First-principles data

1. Ga2Al2GeO8 (No. 12): MACE-MPA-0+D3(BJ) (machine-learned potential) V/N 10.7 Å^3/atom
2. Cd6HgSeTe6 (Cm): r²SCAN V/N 34.3 Å^3/atom
3. chalcopyrite ZnSnP2 (No. 122): PET-OMAD-S+D3(BJ) (machine-learned potential) V/N 21.6 Å^3/atom
4. Pb6PAs3 (No. 166), (0001) biaxial strain, ε = +1.5%: PET-OMAD-S (machine-learned potential) V/N 32.7 Å^3/atom